DFT results

| crystal | system | functional | remark | result |
|---|---|---|---|---|
| aqueous conversion of [Pd(C3H3O4)(H2O)3]⁺ (square planar, singlet, ligand bound by 1 carboxyl O, protonated at carboxyl O) to [Pd(C3H3O4)(H2O)2]⁺ (square planar, singlet, ligand bound by 2 carboxyl O, protonated at carboxyl O) | balanced by liquid water; ligand, in any protonation state: malonate | PBE0-D3(BJ)/SMD//B3LYP-D4 with no outer waters | not checked against measurements | standard ΔG at 25 °C 10.0 kJ mol⁻¹ |
| gaseous As(NHMe)3⁺ | doublet, cation of: tris(methylamino)arsine | ωB97X-D3(BJ) | - | zero-point energy 4.486 eV |
| α-cristobalite SiO2(101) with 4.9 single silanols per nm² | band of the O-H stretch of weakly hydrogen-bonded OH bonded to Si (the higher in wavenumber of 2 such; 2 modes per cell) at the reacting site before the step O-H* + HfCp2Me2 → O-Hf(C5H5)2Me* + CH4, 1.6 nm² cell | DFT (PBEsol) | such values missed their lab check in r2SCAN+rVV10 | intensity-weighted band center in the harmonic approximation 3587 cm⁻¹ |
| Ta-doped β-Ga2O3 (C2/m, 4.17% of Ga sites substituted, 1.6×10²¹ cm⁻³) | ordered neutral dopants, site CN = 6 (O neighbors), undoped-host lattice (r2SCAN), site sym. m, w/o SOC | TASK on r2SCAN geometries | not checked against measurements; dopant states pin the Fermi level, so the carrier count is an estimate | computed band center of the majority-spin Ta d states within the gap relative to E_VBM 4.00 eV; computed lower edge of the majority-spin in-gap Ta d band relative to the VBM 3.93 eV; computed majority-spin Ta d gap-level top, E − E_VBM 4.05 eV; filling of the majority-spin tantalum d level in the gap 100 %; Ta character of the majority spin in-gap Ta d level 78 % |